DFT results

PW91 run on titanium monoselenide (TiSe) in Pnma, (001)-oriented surface, slab thickness = 12.5 Å finished: D(E) averaged from about 0.2 eV below to about 0.2 eV above EF = 1.206 states/eV per atom
DFT (PBE) run on Ni3In2S2 shandite, Ga substituting for In (6-fold site), sublattice concentration 1/8 finished: a-axis lattice constant = 5.438 Å, c-axis lattice parameter = 13.46 Å, average of the 6 shortest interatomic distances from the doping site = 2.644 Å, change in average atomic volume = -1.315 %
r2SCAN meta-GGA run on Ti4CN3 in R-3m, (11-20) surface, 4.5 Å film finished: D(E) averaged from about 0.2 eV below to about 0.2 eV above EF = 0.396 states/eV per atom
r2SCAN meta-GGA run on ordered Sn0.2Si0.8C in I-4, neutral Si-site vacancy, 30-atom cell, μi = μi(pure element) (remark: doubtful: it includes the strain energy of another functional's geometry) finished: E_form = 7.9 eV
PBE+D3(BJ) run on B1 silver(I) bromide(001) surface, slab thickness = 5.8 Å finished: VBM depth below vacuum = 5.7 eV; vs experimental value: AgBr (Fm-3m): ionisation energy 6 eV (photoemission threshold)
MACE-MPA-0 (machine-learned potential) run on Zn3Pb in Pm-3m (remark: doubtful: the cell and its end members may not have kept one structure) finished: mixing energy relative to Pb and Zn in the Fm-3m structure = 187.9 meV per atom
DFT-LDA run on ordered Cs1.5Rb1.5AuGe4 in Pmm2 finished: formation enthalpy = -0.3 eV atom⁻¹
DFT (PBE) run on MgHf2N3I in P4/mmm finished: a-axis lattice constant = 3.169 Å, c-axis lattice parameter = 10.61 Å
HSE06@PBE run on CaCdF4 in C2/m, (100) surface, 6.2 Å film finished: EA = 3.2 eV
DFT (PBEsol) run on ordered Ta0.5Nb0.5As0.25P0.75 in C2, Sn substituting for As, sublattice concentration 1/4 finished: a-axis lattice constant = 4.764 Å, unit-cell parameter b = 11.37 Å, c-axis lattice parameter = 4.762 Å, average of the 6 shortest interatomic distances from the doping site = 2.666 Å, change in average atomic volume = 1.374 %
vdW-DF2 run on TiFeS2(10-10) surface in P-3m1, slab thickness = 11.6 Å (remark: doubtful) finished: D(E) averaged from about 0.2 eV below to about 0.2 eV above EF = 0.709 states/eV per atom, spin polarization near the Fermi level = -60.43 %, maximum spin magnetic moment on a single atom = 2.635 Bohr magnetons
DFT (PBEsol) run on ordered In0.5Al0.5P0.75As0.25 in Pm, neutral Al-on-In antisite defect (next to 1 As and 3 P), 32-atom cell, μi = μi(pure element) finished: E_form = -0.8 eV
DFT (PBEsol) run on Mg3ZnO4 in R-3m, (11-20) surface, 7.5 Å film finished: VBM depth below vacuum = 4.6 eV
HSE03 run on GeBi2Se2Te2 in R3m finished: calculated band-gap energy = 0.5 eV
DFT (PBEsol) run on ordered Ga0.25Al0.75N(010) surface in Cm, slab thickness = 7.8 Å finished: average distance from each atom to its closest neighbor = 1.851 Å, slab thickness between the outermost nuclei = 6.360 Å, shortest interatomic distance = 1.790 Å
PET-OMat-S (machine-learned potential) run on PtPdSn8 in C222 finished: isotropic shear modulus μ (Hill approximation) = 20.90 GPa, Young's modulus (Voigt–Reuss–Hill average) = 55.04 GPa